Simulation summary

the cesium potassium thallium oxide CsKTl2O2 (#2) was studied in PBEsol+D3(BJ) (remark: doubtful: it includes the strain energy of another functional's geometry), where its KTlO–CsTlO mixing energy (C2/m endmembers as reference) equals 16.51 meV/atom.
Within HSE06@PBE, a (100)-oriented ordered Sn0.5Si0.5O2 surface (#31) (8.9 Å thick film) is found to have a CBM depth below vacuum of 5.54 eV.
a (001)-oriented ordered W0.6Mo0.4Si2 surface (#12) (14.8 Å thick film) was studied in PBE, where its N(E) within ~0.2 eV of EF equals 0.375 states/eV per atom.
the scandium manganese sulfide ScMn2S3 (#71) was studied in LDA, where its N(E) within ~0.4 eV of EF equals 0.479 states/eV per atom, its spin polarization ratio near the Fermi energy equals -37.48 % and its maximum atom-resolved spin moment equals 4.117 Bohr magnetons.